- Zr6Ga2C (P21/c): GGA-PBEsol modulus of rigidity (G) 48 GPa, Young modulus 126 GPa
- monazite-type CaSeO₄: r²SCAN formation energy from the elements -1.81 eV/atom; vs observed: CaSeO4 (phase not stated): formation enthalpy -1.9171 eV/atom (298 K)
- Au1 Ba1 Ga2 Ge1 (No. 107): r²SCAN formation energy from the elements -0.58 eV/atom
- La4 O1 Zn2 (No. 227): r²SCAN+rVV10 ρ_calc 6.73 g cm⁻³, decomposition energy (negative if stable) 25 meV/atom, cohesive energy 4.36 eV/atom, N(E_F) 0.46 per eV per atom
- Ce3 Ge7 Rh2 (No. 12): r²SCAN (remark: the magnetic order is undecided) net magnetization 0.14 μB per atom
- Ba8Ag7InTe8F8 (I-4m2), (112) surface: r²SCAN+rVV10 E_surf 0.56 J/m2
- LiNbO3-type LiTaO₃, (112̄0) surface plane: r²SCAN+rVV10 E_surf 1.71 J/m2
- Cu1 Ga1 Zr1 (No. 194): r²SCAN net magnetization 0.00 μB per atom
- barium tetragermanate-type BaSi₄O₉ (No. 150), Beᵢ: r²SCAN, against HSE06's band edges deepest defect energy level (above the VBM or below the CBM, whichever is closer) 1.50 eV
- CuAu-ordered InAlAs₂, (112) surface plane: r²SCAN (remark: on (112), N next to Al, H to As) dissociation barrier of adsorbed NH₃ (r2SCAN) 1.12 eV, r²SCAN co-adsorption energy of adjacent NH₃ fragments -0.73 eV, r2SCAN TS energy for NH₃ dissociation relative to the gas-phase molecule and clean surface -0.405 eV
- Cs1 Cu1 Nd1 Te3 (No. 63), (131) surface plane: r²SCAN WF 4.10 eV
- N6 O14 Pd1 (No. 14): r²SCAN+rVV10 ρ_calc 2.63 g cm⁻³, decomposition energy (negative if stable) 47 meV/atom, cohesive energy 3.72 eV/atom